First-principles data

According to LDA, trigonal Pt<sub>2</sub>AuZn<sub>7</sub> (space group No. 156) has an electronic DOS in a window of about ±0.4 eV centered on the Fermi energy of 0.290 states/eV per atom.
At the r²SCAN level, the O<sub>i</sub><sup>×</sup> defect in triclinic Sn<sub>3</sub>Si<sub>4</sub>C<sub>3</sub> (space group No. 1) (30-atom cell, from the pure elements) shows an energy of formation of -2.98 eV.